First-principles data

We ran optB88-vdW//rev-vdW-DF2 on CNH2/Ru(0001) (remark: the same calculation in rev-vdW-DF2 missed its lab check) and found that its formation energy (against CH4(g), NH3(g) and H2(g)) is 0.54 eV.

When the gas-phase reaction Zn(C2H5)Cl → ZnCl + C2H5 is calculated with a collision-limit estimate on CCSD(T)//PBE0-D3(BJ) with Lindemann falloff (remark: not checked against measurements), the log10 of an upper bound on the rate constant in s⁻¹ (300 °C, in 100 Pa of N2) is -9.6.

As measured, RhSi (P213) has a = 4.674 Å (FeSi type). When cubic rhodium silicide in P213, No. 198 is calculated with RPBE, the lattice constant a is 4.742 Å.

We ran HISS on O vacancy near the amorphous SiO2/amorphous InGaZnO4 interface (model 2) (6.6 Å into the amorphous InGaZnO4 from interface 1, total charge +2, reaction: H in the O vacancy + H on a nearby anion → the vacancy + H2) (remark: one path at one site in one model; the reactants have a lower arrangement; not checked against measurements) and found that its forward barrier is 1.62 eV.

When the gas-phase reaction Si(NEt2)(OMe)3 → Si(NEt2)(OMe)2 + OMe is calculated with ωB97M(2)//PBE0-D3(BJ) (remark: not checked against measurements), the bond dissociation enthalpy at 298 K is 513.1 kJ/mol.

When Y-doped wurtzite Al0.67Sc0.33N with Y on 16.7% of cation sites ((0001) film, equibiaxial strain +3%, one SQS realization (Al24Sc16Y8N48), single polarization domain) is calculated with r2SCAN meta-GGA (remark: the same calculation in r2SCAN+rVV10 missed its lab check), the piezoelectric constant d33,f of a clamped film (along its normal) is 27.35 pm/V.

We ran r2SCAN meta-GGA on HfO2:Si (P21/c monoclinic, Si on 6.25% of cation sites) with the dopants filling neighbouring cation layers in turn, the layers normal to the b axis of the polar phase (Hf30Si2O64 supercell, cell shape and volume relaxed to zero stress) (remark: not checked against measurements) and found that its shortest edge of the pseudocubic cell is 5.092 Å, its middle edge of the pseudocubic cell is 5.118 Å and its longest edge of the pseudocubic cell is 5.334 Å.

We ran PBEsol on rescaled r2SCAN geometries on nitrogen trapped by the palladium vacancy in palladium silicide in P-62m, No. 189 (energetically preferred Pd site, N adjacent to 2 Si, includes forming the vacancy, N2 gas as the nitrogen source, removed atom going to pure palladium) (remark: not checked against measurements) and found that its solution energy (without zero-point energy) is 3.20 eV and its solution energy (with zero-point energy from r2SCAN) is 3.21 eV.

When an isolated pair of neutral Sc and Ir atoms (lowest electronic state found, relative to the separate atoms) is calculated with scalar-relativistic Hartree-Fock (remark: not checked against measurements), the interaction energy (0.3 Å apart) is 9135.4 eV, the interaction energy (0.35 Å apart) is 6120.3 eV, the interaction energy (0.4 Å apart) is 4200.8 eV, the interaction energy (0.45 Å apart) is 2951.2 eV, the interaction energy (0.5 Å apart) is 2126.7 eV and the interaction energy (0.6 Å apart) is 1177.7 eV.

We ran HSE06 hybrid DFT on polar orthorhombic (Pca21) ZrO2 with Cr on 6.25% of the cation sites and compensating vacancies on 1.56% of the O sites (stress-free, one quasi-random Zr30Cr2O63 cell) (remark: not checked against measurements) and found that its lattice constant a is 5.261 Å, its lattice constant b is 5.048 Å and its lattice constant c is 5.069 Å.

When the cobalt–strontium neutral-atom pair in isolation (lowest electronic state found, relative to the separated-atom limit) is calculated with scalar-relativistic LDA (remark: not checked against measurements), the interaction energy (0.6 Å apart) is 923.2 eV, the interaction energy (0.7 Å apart) is 527.8 eV, the interaction energy (0.8 Å apart) is 293.5 eV, the interaction energy (0.9 Å apart) is 168.0 eV, the interaction energy (1 Å apart) is 98.66 eV and the interaction energy (1.1 Å apart) is 58.55 eV.

We ran r2SCAN+rVV10 on wurtzite AlN in which Si replaces 2.08% of the cations and C replaces 2.08% of the anions (stress-free, Al47SiCN47 SQS supercell, one configuration) and found that its density is 3.279 g/cm³, its effective polar phonon frequency (perpendicular to c) is 681 cm-1 and its effective polar phonon frequency (along c) is 623 cm-1.

We ran HSE06 hybrid DFT on Zn and Ti co-doped wurtzite Al0.67Sc0.33N (2.08% and 2.08% of cation sites, respectively) (stress-free, Al30Sc16TiZnN48 SQS supercell, one configuration) and found that its static permittivity perpendicular to c (at fixed strain) is 9.44 and its static permittivity along c (at fixed strain) is 13.48.

When the gas-phase reaction Al(N(CH3)2)2(Me-amd) → AlH(N(CH3)2)(Me-amd) + CH3NCH2 (Me-amd: N,N'-dimethylacetamidinate) is calculated with ωB97M-V//PBE0-D3(BJ) (remark: this method missed its lab check on main-group barriers), the activation enthalpy at 298 K (one step) is 211.2 kJ/mol.

When a Si atom (bonded to 1 H at 1.48 Å, 1 O at 1.66 Å, 1 Si at 2.32 Å and 1 Ge at 2.34 Å; 0.7 Å into the Si0.5Ge0.5 from the Si0.5Ge0.5/SiO2 interface at the channel's upper face) in a stack of HfO2/SiO2/Si0.5Ge0.5(001) (channel strained to Si) is calculated with HSE06 ΔSCF (remark: atoms' shifts narrowly missed their lab check; one small model of the interface; the alloy is an ordered stand-in; the frozen core made Si's shifts 12% too large in test molecules), the core-level Si 2p binding-energy shift (relative to the mean line inside the Si0.5Ge0.5) is 0.94 eV.

We ran B2GP-PLYP-D3(BJ)//ωB97X-D3(BJ) on the gas-phase dissociative electron attachment e⁻ + TiCp(OH)2 → Ti(OH)2 + Cp⁻ (remark: not checked against measurements) and found that its thermochemical threshold energy at 0 K is 2.22 eV.

We ran r2SCAN meta-GGA on an O atom (bonded to 1 In, 1 Ga and 1 Zn at 1.80 to 2.17 Å) in non-crystalline In–Ga–Zn oxide with [In]:[Ga]:[Zn] = 3:1:1 (undefected host, quenched structure no. 4) (remark: such values missed their lab check; a learned potential made the glass) and found that its quadrupole coupling C_Q of ¹⁷O is 4.79 MHz and its field-gradient asymmetry η is 0.61.

When Ca-doped layered hexagonal ZnO (8.33% of cation sites, layers held flat) (stress-free, Zn44Ca4O48 SQS supercell, one configuration) is calculated with DFT (PBEsol) (remark: not checked against measurements), the lattice constant a is 3.452 Å and the lattice constant c is 4.507 Å.

When the CsCl-type NiAl(110) / F (6.9 atoms/nm²) / CsCl-type NiAl(110) stack (lower layer first, close-packed rows parallel) is calculated with r2SCAN meta-GGA (remark: an idealized interface; a lower structure may exist), the net Bader charge per area of the F is -6.9 e/nm².

When a shorted capacitor of tetragonal (P4mm) BaTiO3 (001) between SrO-ended SrRuO3(001) electrodes (17 cation planes thick, ending in TiO2, at -2.2% biaxial strain, cubic perovskite SrRuO3 strained to fit the film, abrupt single-domain model) is calculated with TASK on r2SCAN+rVV10 geometries (remark: not checked against measurements; sensitive to spin; a band edge is near the Fermi level in r2SCAN+rVV10, so carriers may spill into the film), the out-of-plane electric field in the film (negative if it opposes the polarization) is -4.2 MV/cm.

When a Zn atom (bonded to 4 O; 2.51 Å from the defect) at interstitial H (charge -1; as a hydroxyl; nearest metals Zn at 2.5 Å, Zn at 2.6 Å, In at 2.7 Å, Ga at 3.0 Å and Zn at 3.0 Å) in non-crystalline In–Ga–Zn oxide with [In]:[Ga]:[Zn] = 1:3:6 is calculated with LAK on r2SCAN geometries (remark: such values missed their lab check; a learned potential made the glass; it may ionize in a larger cell; metals trap two of the electrons, and in HSE06 such forms are almost never as stable as charge +1; includes a lasting rearrangement of the glass), the quadrupole coupling C_Q of ⁶⁷Zn is 26.4 MHz.

When the reaction OH* → H* + O* on Si-terminated tetragonal MoSi2(112) precovered with 14.5 O per nm² (periodic surface cell of 1.24 square nanometres) is calculated with rev-vdW-DF2 (remark: this method missed its lab check on clean surfaces' barriers; the layer has a lower arrangement that the search missed; the surface itself rearranges; counts from the reactant's rearranged layer; the top may be too high, as its layer is in a higher form than the reactant's; may include a further rebuilding of the surface), the energy of the transition state less that on the clean surface, both relative to the gas is -0.02 eV.

We ran harmonic transition-state theory on rev-vdW-DF2 on the reaction Si(CH3)2(N(C(CH3)(NCH(CH3)2))(CH(CH3)2))* → Si(CH3)(N(C(CH3)(NCH(CH3)2))(CH(CH3)2))* + CH3* on Cu(111) (remark: this method missed its lab check on barriers; a lower path, on which other bonds change too, may exist; the barrier may be too low, as DFT didn't follow the whole path) and found that its log10 of the forward rate constant in s⁻¹ (200 °C) is -2.6, its log10 of the forward rate constant in s⁻¹ (300 °C) is 0.1, its log10 of the forward rate constant in s⁻¹ (400 °C) is 2.1 and its log10 of the backward rate constant in s⁻¹ (300 °C, per site at unit coverages) is 5.3.

When the H–Be complex (H_i–Be_Ga) in beta-gallium(III) oxide (charge 0, at a 4-fold site of Ga, Cs symmetry, local vibrational mode: the highest of 3, mainly a stretch of O-H) is calculated with r2SCAN meta-GGA, the share of the mode's kinetic energy (on the defect's H) is 0.94 and the share of the mode's kinetic energy (on an O 0.97 Å from the defect's H) is 0.06.